{"compound": "S1 Sb6 Te8", "system": "neutral tellurium vacancy (site 2 of 3) in a sheet, 30-atom supercell", "method": "r²SCAN", "geometric thickness (center to center of the outermost atoms) [angstrom]": 7.819, "average outward displacement of the defect's nearest neighbors [angstrom]": -0.077, "maximum host-atom displacement [angstrom]": 0.660}
{"compound": "Al1 As3 Ga5 N3", "space_group": "P31m, no. 157", "system": "(10-10) facet, 10.7 Å thick", "method": "vdW-DF-cx", "computed minimum direct band gap [eV]": 0.399}
{"compound": "Ni3 Rh1 Se8", "space_group": "P-3m1, no. 164", "system": "neutral interstitial nickel, 36-atom supercell", "method": "r²SCAN+rVV10", "near-Fermi-level density of states (DOS, window half-width ≈ 0.4 eV) [states/eV per atom]": 0.410}
{"compound": "SrCaAuAl", "space_group": "Amm2", "system": "(010) surface, 8.7 Å film", "method": "MACE-MPA-0 (machine-learned potential)", "surface energy σ [J/m^2]": 0.54}
{"compound": "Ag1 Ba1 La1 S3", "space_group": "Cmcm, no. 63", "system": "substitutional selenium impurity at the sulfur site (5-fold site), sublattice concentration 1/18", "method": "r²SCAN", "unit-cell edge length a [angstrom]": 4.267, "unit cell dimension b [angstrom]": 13.83, "lattice parameter c [angstrom]": 10.81, "average distance from the dopant site to its nearest neighbor [angstrom]": 2.626, "ΔV/V (per-atom volumes) [%]": 0.536}
{"compound": "Cr1 F5 Sr1", "space_group": "C2/c, no. 15", "system": "neutral interstitial fluorine, 28-atom supercell", "method": "HSE06", "computed largest gap near EF [eV]": 2.417, "computed electronic gap between occupied and empty levels [eV]": 0.443, "net magnetic moment of the simulation cell (spin only) [μB]": 11, "largest single-site spin moment (m_max) [μB]": 2.553}
{"compound": "C3 Cr1 Ta1 Zr1", "space_group": "Imm2, no. 44", "system": "substitutional boron impurity at the carbon site (site 1 of 3), sublattice concentration 1/15", "method": "r²SCAN", "near-Fermi-level density of states (DOS, window half-width ≈ 0.4 eV) [states/eV per atom]": 0.278, "spin polarization around the Fermi energy [%]": 40.17, "net magnetic moment of the simulation cell (spin only) [μB]": 11.98, "largest single-site spin moment (m_max) [μB]": 2.389}
{"compound": "Co1 Mg1 Rh1 Si1", "space_group": "F-43m, no. 216", "system": "(110) facet, 4.1 Å thick", "method": "r²SCAN", "electron work function [eV]": 4.12}
{"compound": "Zr5VRu4", "space_group": "P4/mmm", "system": "(110) surface, 6.8 Å film", "method": "r²SCAN", "near-Fermi-level density of states (DOS, window half-width ≈ 0.2 eV) [states/eV per atom]": 0.779, "spin polarization around the Fermi energy [%]": -2.81, "largest single-site spin moment (m_max) [μB]": 2.747}
{"compound": "Mg2 Mn1 Se3", "space_group": "Imm2, no. 44", "system": "(100) facet, 6.3 Å thick", "method": "r²SCAN", "remark": "not the ground state", "ionization energy [eV]": 5.57}
{"compound": "Cr3 Mo1 V4", "space_group": "Pmmm, no. 47", "system": "substitutional iron impurity at the chromium site (14-fold site), sublattice concentration 1/12", "method": "r²SCAN", "near-Fermi-level density of states (DOS, window half-width ≈ 0.4 eV) [states/eV per atom]": 0.860}
{"compound": "In5Al2PAs6", "space_group": "I-4m2", "method": "HSE06", "computed largest gap near EF [eV]": 1.075, "computed electronic gap between occupied and empty levels [eV]": 1.075}
{"compound": "Pb4 S4 Se1 Sn1", "space_group": "C2/m, no. 12", "system": "neutral oxygen in an interstitial position, 30-atom host supercell, chemical potentials taken from the elemental phases", "method": "r²SCAN", "energy of formation [eV]": -0.34}
{"compound": "S3 Sb1 Y1", "space_group": "P21/m, no. 11", "system": "(010) facet, 6.1 Å thick", "method": "PBEsol", "computed minimum direct band gap [eV]": 1.164}
{"compound": "IrAl3", "space_group": "P63/mmc", "system": "Li substituting for Ir, 5.56% Li", "method": "r²SCAN", "unit-cell edge length a [angstrom]": 4.266, "lattice parameter c [angstrom]": 7.758, "avg. dopant–NN distance (11 neighbors) [angstrom]": 2.636, "ΔV/V (per-atom volumes) [%]": -0.028}
{"compound": "Cs1 H3 Li2 O3", "space_group": "P21/m, no. 11", "system": "substitutional sulfur impurity at the oxygen site (site 2 of 3), sublattice concentration 1/12", "method": "r²SCAN", "substitution energy E_sub [eV]": 2.32}
{"compound": "C4 Hf2 Si1 Ti1", "space_group": "P3m1, no. 156", "method": "HISS", "me* [m_0]": 0.56}
{"compound": "Pu3Ga", "space_group": "Pm-3m", "system": "(111) surface, 10.3 Å film", "method": "LDA", "remark": "not the ground state", "electron work function [eV]": 3.58}
{"compound": "O6 Sc1 Y3", "space_group": "R-3, no. 148", "method": "GW (G₀W₀@r²SCAN)", "computed largest gap near EF [eV]": 6.244, "computed electronic gap between occupied and empty levels [eV]": 6.244}
{"compound": "La2 Sn2 Sr1", "space_group": "P4/mbm, no. 127", "system": "(100) facet, 4.5 Å thick", "method": "HSE06", "computed bandgap energy [eV]": 0.00}
{"compound": "B3 BeSe", "system": "substitutional tin impurity at the selenium site, sublattice concentration 1/27", "method": "PBEsol+SOC", "remark": "doubtful: the moment doesn't fit the electron count, so bands are partly filled on this k-mesh", "net magnetic moment of the simulation cell (spin only) [μB]": 1.742, "largest single-site spin moment (m_max) [μB]": 0.463, "maximum absolute site-resolved orbital moment m_orb [μB]": 0.063}
{"compound": "La8 Pt2 Ru3", "space_group": "P-1, no. 2", "system": "neutral ruthenium vacancy (7-fold site), 26-atom host supercell, chemical potentials taken from the elemental phases", "method": "HSE06", "remark": "doubtful: it includes the strain energy of another functional's geometry", "energy of formation [eV]": 0.79}
{"compound": "Pd1 Pt1 Si1", "space_group": "P4/nmm, no. 129", "method": "r²SCAN", "near-Fermi-level density of states (DOS, window half-width ≈ 0.4 eV) [states/eV per atom]": 0.204}
{"compound": "B11 TiAg", "system": "substitutional copper impurity at the silver site, sublattice concentration 1/16", "method": "HSE06", "substitution energy E_sub [eV]": 0.13}
{"compound": "Co2 Mg1 O8 V2", "space_group": "C2/m, no. 12", "method": "PBEsol0", "computed largest gap near EF [eV]": 3.765, "computed electronic gap between occupied and empty levels [eV]": 3.765, "largest single-site spin moment (m_max) [μB]": 2.699}
{"compound": "Ni1 Pt4", "space_group": "I4/m, no. 87", "method": "r²SCAN", "formation energy from the elements [eV/atom]": -0.05}
{"compound": "D03 Fe3Ga", "system": "substitutional arsenic impurity at the iron site (next to 4 Fe and 4 Ga), sublattice concentration 1/24", "method": "r²SCAN+rVV10", "near-Fermi-level density of states (DOS, window half-width ≈ 0.4 eV) [states/eV per atom]": 0.658, "spin polarization around the Fermi energy [%]": -52.09, "largest single-site spin moment (m_max) [μB]": 2.750}
{"compound": "Al1 In2 N6 Sc3", "space_group": "P2/m, no. 10", "system": "neutral indium vacancy, 24-atom supercell", "method": "r²SCAN", "remark": "doubtful: the moment doesn't fit the electron count, so bands are partly filled on this k-mesh", "net magnetic moment of the simulation cell (spin only) [μB]": 2.881, "largest single-site spin moment (m_max) [μB]": 0.486}
{"compound": "Se1 Te1 Zn2", "space_group": "I-42m, no. 121", "method": "vdW-DF3-opt1", "computed bandgap energy [eV]": 0.95, "experimental value": "ZnSe0.5Te0.5 (alloy, F-43m): band gap = 2.3 eV"}
{"compound": "Li1 Na1 O6 Te1 Ti1", "space_group": "R3, no. 146", "method": "rMS-RPBEl", "remark": "doubtful: it includes the strain energy of another functional's geometry", "energy relative to the composition-weighted average of Na2TiTeO6 and Li2TiTeO6 in their R3 forms [meV per atom]": -2.047}
{"compound": "Ba2 Se4 Ti1", "space_group": "I4/mmm, no. 139", "system": "(100) facet, 12.3 Å thick", "method": "HSE06", "remark": "doubtful: the cell's symmetry or starting geometry may have kept it from a lower structure", "computed bandgap energy [eV]": 0.47}
{"compound": "Ca1 Ge2 Rh2", "space_group": "I4/mmm, no. 139", "system": "substitutional sodium impurity at the calcium site, sublattice concentration 1/5", "method": "PET-OMAD-S (machine-learned potential)", "substitution energy E_sub [eV]": 1.57}